- IrPtSi2 (Pmn2_1), -0.5% [100] uniaxial strain: DFT-r2SCAN maximum first-shell Pt–neighbour separation r_max 3.006 Å, ⟨ε⊥⟩ 0.149 %
- Nb2Zr3Al (R32): DFT-PBE DOS near EF (about ±0.2 eV) 1.137 states/eV per atom
- gamma′-Fe4C: PET-OMat-S (machine-learned potential) heat of formation 0.10 eV atom⁻¹
- Cd3Se2Te (P3m1): DFT-PBEsol heat of formation -0.48 eV atom⁻¹